Simulation summary

gaseous Ir(CO)(NH3) (name: ammine(carbonyl)iridium) was studied in binary-encounter-Bethe (BEB) theory on G0W0 levels//ωB97X-D3(BJ) (remark: not checked against measurements), where its kiz (Maxwellian, Te = 2 eV) equals 1.5e-15 m³/s, its kiz (Maxwellian, Te = 3 eV) equals 7.9e-15 m³/s, its kiz (Maxwellian, Te = 5 eV) equals 3.5e-14 m³/s and its kiz (Maxwellian, Te = 10 eV) equals 1.3e-13 m³/s.

Within RPBE//rev-vdW-DF2, the reaction Al(CH3CH(CH2)CH3)2* + ZrCpCl3* → Al(CH3CH(CH2)CH3)2Cl* + ZrCpCl2* on Al-terminated D023-ZrAl3(110) (remark: this method puts whole depositions too far uphill) is found to have an energy of reaction with all species adsorbed separately of -0.42 eV.

Within DFT (LDA), cation-codoped polar orthorhombic HfO2 containing Mg (6.25% of cation sites) and Nb (12.5% of cation sites) (σ = 0, Hf26Nb4Mg2O64 SQS (one configuration), homogeneous P reversal through Pbcm, O anions traversing the metal planes) (remark: the same calculation in r2SCAN+rVV10 missed its lab check; real films switch at far lower fields) is found to have a homogeneous-switching coercive field from the path's steepest slope, forward of 17.2 MV/cm and a homogeneous-switching coercive field from the path's steepest slope, backward of 17.9 MV/cm.

The reaction CdI2* → Cd vacancy + CdI2(g) at a top Cd atom (originally bonded to 7 F) on CdF2(111) (1.50 nm^2 surface supercell) was studied in RPBE//r2SCAN+rVV10 (remark: not checked against measurements; a state may be metastable), where its energy to desorb the etch product equals 1.64 eV.

Within rev-vdW-DF2, CdBr2(s) (layered structure, space group R-3m, 1 formula unit per primitive cell) (remark: the volume may be wrong, to judge by measurements) is found to have a mass density of 5.129 g/cm3, a lattice constant a of 4.021 Å, a lattice constant c of 18.880 Å and a lowest optical phonon frequency at q = 0 of 73 1/cm.

Within B3LYP-D4/C-PCM, the third transition state in the aqueous cleavage of the Si-Si bond of SiF3-SiH(SiH3)2 (a cluster model of silicon) by water (3 further explicit waters, in pure water, associative path; at this point: Si-O breaks and H transfer) is found to have a Si–Si(leaving group) distance of 2.350 Å and an imaginary frequency (absolute value) of 63 1/cm.

Within DD-PBE0 on HSE06 geometries, the zirconium–tungsten complex (ZrHf–WHf) in monoclinic HfO2 (space group No. 14) (charge +1, spin 1/2, about C1 symmetry, nucleus: O with 1 W at 1.95 Å and 2 Hf at 2.12 to 2.21 Å, 1.95 Å from the atom with the most spin) is found to have a ¹⁷O A_iso of 0.33 MHz, a uniaxial hyperfine constant b of the oxygen-17 nucleus (A∥ = a + 2b) of -5.74 MHz, an electric quadrupole interaction constant eQV_zz/h of O-17 of -2.80 MHz and a net spin within the atom's Voronoi cell of 0.036 electrons.

gaseous SeCl(NEt2)⁺ (doublet, cation of: chloro(diethylamido)selenium) was studied in ωB97X-D3(BJ) (remark: the ion is at best metastable), where its net atomic charge of selenium in the Hirshfeld scheme equals 0.44 e, its net atomic charge of chlorine in the Hirshfeld scheme equals 0.07 e, its stockholder (Hirshfeld) charge of the diethylamido ligand equals 0.49 e, its Hirshfeld spin population on the Se atom equals 0.38, its Hirshfeld spin population on the Cl atom equals 0.05 and its Hirshfeld spin population on the NEt2 ligand equals 0.57.

Within ωB97X-D3(BJ), the transition state of the gas-phase abstraction Ru(cymene)(chd) + CH3 → Ru(cyclo[C(CH(CH3)2)CHCHC(CH2)CHCH])(chd) + CH4 (doublet path; chd: 1,3-cyclohexadiene, cymene: p-cymene) is found to have a length of the breaking C–H bond of 1.30 Å, a breaking-bond C-H MBO of 0.55, a bond-forming C···H distance of 1.39 Å and a MBO of the forming C–H bond of 0.51.

Within r2SCAN + Landauer transport, S interstitial at the asymmetric Σ75 (3 -4 0)/(2 -11 10) grain boundary in bcc Mo (52.2°) (ML-potential energy ranking 49 of 93 (1 = lowest energy), solute loading 0.67 atoms per nm²) (remark: this method missed its lab check on pure metals' clean boundaries) is found to have a segregation-induced change in GB specific resistance of 0.048 fΩ m², a specific resistance of 0.992 fΩ m², an average electron reflection coefficient, incident from the (3 -4 0) grain of 54.2 %, an average electron reflection coefficient, incident from the (2 -11 10) grain of 53.5 % and a ballistic Landauer conductance per unit area of 0.5430 ×10¹⁵ S/m².

Within r2SCAN+rVV10, the reaction HCl(g) → HCl(surface, split or whole) on GaN(10-10) whose top Ga and N atoms carry one NH2 and one H respectively, after adsorbing 2.0 HCl per nm² (0.99 nm^2 surface supercell) (remark: not checked against measurements) is found to have a cumulative average reaction energy up to this coverage, starting from zero of -1.76 eV and a mean reaction energy between 1.0 nm⁻² and this coverage of -1.88 eV.

The oxygen–magnesium complex (OAs–MgGa) in GaAs (charge 0, Cs symmetry, local vibrational mode: the highest of 4, shared by the defect's Mg and O) was studied in PBEsol at r2SCAN's lattice, where its harmonic mode frequency ω (64-site supercell, Brillouin zone sampled at one point) equals 477 1/cm.

A Si atom (bonded to 3 O at 1.63 to 1.66 Å and 1 Si at 2.56 Å; 1.4 Å from the defect's centre; 3.2 Å into the amorphous SiO2 from the interface) at an O vacancy (charge 0; 2.2 Å into the amorphous SiO2 from the interface) in a stack of SiO2/Si0.75Ge0.25(001) strained to Si was studied in HSE06 ΔSCF (remark: atoms' shifts narrowly missed their lab check; one small model of the interface; the alloy is an ordered stand-in; the frozen core made Si's shifts 12% too large in test molecules), where its defect-induced shift in the Si 2p binding energy of the same atom equals -0.74 eV.

Within RPBE//rev-vdW-DF2, AlH(CH3)2 adsorbed on Al-terminated RuAl(100) precovered with 1.9 chd per nm² (1.61 nm² cell, chd: 1,3-cyclohexadiene) (remark: the same calculation in rev-vdW-DF2 missed its lab check on clean surfaces; the clean surface's cell may differ in width) is found to have an E_ads − E_ads(clean surface), positive if weaker of 0.26 eV.

the loss of one F atom from adsorbed SiF4 to the Co/Si-terminated CoSi2(110) surface, leaving SiF3* and F* was studied in harmonic transition-state theory on optB88-vdW//rev-vdW-DF2 (remark: the same calculation in rev-vdW-DF2 missed its lab check on barriers), where its log10 of the rate constant of the forward reaction in s⁻¹ at 200 °C equals 2.3, its log10 of the rate constant of the forward reaction in s⁻¹ at 300 °C equals 3.9, its log10 of the rate constant of the forward reaction in s⁻¹ at 400 °C equals 5.1, its common logarithm of the rate constant of the back reaction in s⁻¹ per site, at 300 °C and unit coverages equals 0.7 and its log10 of the probability of reaction per surface impingement from the gas at 300 °C equals -8.6.

Within PBEsol on r2SCAN geometries, an excess Bi atom in non-crystalline TiSi (inserted into the largest voids, then relaxed, average over sites) (remark: not checked against measurements; a learned potential made the glass) is found to have a solution energy with bulk bismuth as the reference state of 1.48 eV.

Within PBE0-D3(BJ)//ωB97X-D3(BJ) (ωB97X-V for some structures), the gas-phase protolysis WH2(O)F2 + H2 → WH3(O)F + HF (remark: the same calculation in ωB97M-V missed its lab check on activation energies) is found to have a H(TS) − H(separated reactants) at 298 K on the singlet (S = 0) surface of 98.7 kJ mol⁻¹.

Within PBEsol ΔSCF on HSE06 geometries, a Zn atom (bonded to 4 O at 1.92 to 2.21 Å; 2.6 Å from the defect's centre; 6.2 Å into the amorphous InGaZnO4 from the interface) at an O vacancy with added F (charge +1; 6.4 Å into the amorphous InGaZnO4 from the interface) in a stack of amorphous SiO2 film on amorphous InGaZnO4 (remark: atoms' shifts narrowly missed their lab check; one small model of the interface) is found to have a core-level shift (CLS) of Zn 2p from its mean binding energy inside the pristine (defect-free) amorphous InGaZnO4 of 0.14 eV, a Zn 2p core-level shift in the initial-state approximation, relative to the average for atoms inside the amorphous InGaZnO4 in the absence of the defect of 0.26 eV and a final-state shift ΔEFS(Zn 2p) vs. the mean line inside a-InGaZnO4 without the defect of -0.12 eV.

Cleavage on the (001) plane of SiO2 (space group No. 92) (α-cristobalite structure, cut between atomic planes 0.79 Å apart, with O outermost on both sides) was studied in r2SCAN+rVV10 on r2SCAN geometries (remark: not checked against measurements), where its ideal work of separation W_sep to create two unrelaxed surfaces equals 6.25 J m⁻² and its σ_max of the rigid traction–separation curve (estimated at the r²SCAN peak position) equals 49.6 GPa.

A vanadium-for-germanium substitution in rutile GeO2 (space group No. 136) (charge -1, spin 1, about D2h symmetry, nucleus: O with 2 Ge at 1.84 Å and 1 V at 1.97 Å, 1.97 Å from the atom with the most spin, mean of 2 alike) was studied in DFT-HSE06, where its site-projected net spin of p character (PAW sphere) equals -0.013 electrons.

Cl diffusion along the coincidence interface of Cu(111) with Ta-terminated trigonal Ta2N(0001) (13:9 coincidence cell, rotation angle 13.9°, Ta2N strained by -1.2% and -1.2%) was studied in DFT-r2SCAN (remark: this method missed its lab check; an idealized interface), where its E_segr vs the solute in its ground-state site in bulk Cu (<0 = bound) equals -0.93 eV.

C on Se's site in MgZn7Se8 (space group F-43m) (an ordered alloy, on the 16e site with 3 Zn + 1 Mg neighbours at a mean 2.47 Å) was studied in DFT-HSE06 (remark: the host's gap may be too narrow), where its (-1/-2) level relative to the valence band maximum equals 1.84 eV and its (-1/-2) level's depth below the conduction band minimum equals 0.66 eV.

The vacancy–tantalum complex (VO–TaHf) in HfZrO4 (space group No. 7) (polar orthorhombic phase, Hf and Zr in alternate (001) planes, charge 0, spin 1/2, on the O site with 2 Hf and 2 Zr at a mean 2.19 Å, about C1 symmetry, nucleus: Zr with 6 O at 2.07 to 2.21 Å, 3.32 Å from the atom with the most spin) was studied in r2SCAN on HSE06 geometries (remark: hardly checked against measurements for such a metal; the isotropic part is numerically unsure by about 3 MHz; the isotropic part lacks core polarization; in a test radical the isotropic part was over 25% off the all-electron value), where its isotropic hyperfine parameter a for zirconium-91 equals 11.0 MHz.

rock salt AlN with C on 4.17% of the anion sites and O on 4.17% of the anion sites (stress-free, Al48C2N44O2 cell) was studied in HSE06 on r2SCAN+rVV10 geometries (remark: the same calculation in r2SCAN+rVV10 missed its lab check), where its total energy relative to the wurtzite structure equals 282.4 meV per formula unit.

Within DFT-HSE06, Mn on Al's site in Ga3AlP4 (space group P-43m) (an ordered alloy) (remark: less sure for a partly filled d or f shell; this method missed its lab check) is found to have a (0/-1) level relative to the valence band maximum of 0.43 eV and a (0/-1) level's depth below the conduction band minimum of 1.86 eV.

An O atom (in Cl3OW; bonded to W, and to Co of the surface) of reacted WOCl4 (split into Cl3OW (on Co) and Cl (on Co)) on adsorbate-free Co(0001) (coverage = 1.19/nm2) was studied in r2SCAN+rVV10 (remark: other products may be lower), where its interatomic distance between bonded O and W atoms equals 1.75 Å, its oxygen–cobalt bond distance to the surface equals 2.05 Å and its perpendicular height above the outermost heavy atom of the adsorbate-free substrate equals 2.1 Å.

the polar Pca2₁ phase of ZrO2 with 6.25 cat.% Ga and compensating vacancies on 1.56% of O sites (epitaxially strained to the (001) plane of the polar phase at +3% biaxial strain, in its own lowest-energy orientation, single Zr30Ga2O63 SQS) was studied in r2SCAN+rVV10, where its average effective coordination number of Ga equals 4.9, its mean bond distance of Ga to its bonded neighbours equals 1.965 Å, its average effective coordination number of Zr equals 6.3, its mean bond distance of Zr to its bonded neighbours equals 2.144 Å, its average effective coordination number of O equals 3.2 and its mean bond distance of O to its bonded neighbours equals 2.133 Å.

Within HISS, interstitial O near the interface of amorphous Al2O3 on amorphous InGaZnO4 (6.0 Å into the amorphous InGaZnO4 from interface 2, bonded to 2 O at charge +2, bonded to 1 Ga + 3 In + 1 Zn at charge -2, Fermi level at the VBM of amorphous InGaZnO4, against O2 molecules) (remark: one site in one model; not converged with the cell's size; not checked against measurements) is found to have a ΔHf (q = +1) of -0.46 eV.

the aqueous-phase reaction SiF3-Si(SiH3)2GeH3 + HF2⁻ (Si–Si cleavage, SiGe cluster model) (3 extra explicit H2O, [etchant] = 1 M, associative pathway) was studied in r2SCAN-D4/SMD//B3LYP-D4 (remark: this method missed its lab check), where its Gibbs free energy barrier at 25 °C (largest rise from the reactants or any preceding minimum) equals 26.7 kJ mol⁻¹ and its log10 k (Eyring, per bond, k in s⁻¹, 25 °C, 1 M etchant) equals 8.1.

An O atom (bonded to 2 In and 2 Zn; to 2 In and 3 Zn without the defect; 3.40 Å from the defect) at interstitial H (charge +1; as a hydroxyl; nearest metals Zn at 2.3 Å, Zn at 2.5 Å, Zn at 2.5 Å, In at 2.6 Å and Zn at 2.7 Å) in indium zinc oxide (amorphous, 1 In per 2 Zn) was studied in DFT-r2SCAN (remark: not checked against measurements; a learned potential made the glass; without the cell's charged background, about 0.2 eV higher per unit of positive charge; with the core hole its sign may differ), where its initial-state O 1s core-level binding energy shift relative to the O average in the defect-free film equals -0.25 eV and its O 1s BE shift (initial state only, same atom, defective minus pristine) equals 0.07 eV.

Within RPBE, In diffusion along the coincidence interface of Cu(111) with Ru(0001) (matched at 13:12 surface cells, rotated by 16.1°, Ru strained by -2.7% and -2.7%) (remark: the same calculation in r2SCAN missed its lab check; an idealized interface) is found to have an activation energy for diffusion along [-101] (including any defect formation energy) of 1.33 eV, an activation energy for diffusion along [1-21] (including any defect formation energy) of 1.33 eV, an activation energy difference relative to bulk diffusion, along the easiest direction of -0.13 eV and an activation enthalpy of s·δ·Dgb relative to volume diffusion, lowest-energy direction of -0.50 eV.

Within HISS, O_i near the a-HfO2/a-InGaZn4O7 interface (d = 1.6 Å from interface 2 into the a-HfO2, bonded to 1 O (charge +2), bonded to 1 Hf, 1 In and 2 Zn (charge -2)) (remark: one site in one model; shallow levels aren't counted; the defect moves or rebonds away from this site; its depth differs with its charge) is found to have a most stable defect charge state with the Fermi energy at the amorphous InGaZn4O7 valence-band edge of 2 e and an equilibrium charge state at EF = EC in a-InGaZn4O7 of -2 e.